monoclinic Ge₅Si₇ (space group #8), neutral Va_Ge (site 5 of 5), Si-rich limit, 36-atom supercell / GGA-PBE (remark: doubtful: it includes the strain energy of another functional's geometry) / defect formation energy 2.49 eV